r²SCAN gives K<sub>6</sub>TcF<sub>12</sub> (P-1) a net spin moment of 0.16 μB per atom.

r²SCAN gives Ti2MnB2 (Immm) a net spin moment of 0.00 μB per atom.

r²SCAN gives La<sub>5</sub>Sn<sub>2</sub>As (I4/mcm) a net spin moment of 0.38 μB per atom.

r2SCAN+U gives FeThF<sub>6</sub> (I4/mmm) a net spin moment of 0.50 μB per atom.

r²SCAN gives CrTi5N6 (C2/m) a net spin moment of 0.00 μB per atom.

r²SCAN gives Ni<sub>8</sub>RuS<sub>8</sub> (Fm-3m) a net spin moment of 0.13 μB per atom.

r2SCAN+U+rVV10 predicts that NaCo2(SO3)2(OH)·H2O (P-1) has a net spin moment of 0.00 μB per atom.

r2SCAN+U gives InGa<sub>2</sub>MoO<sub>6</sub> (C2/c) a net spin moment of 0.00 μB per atom.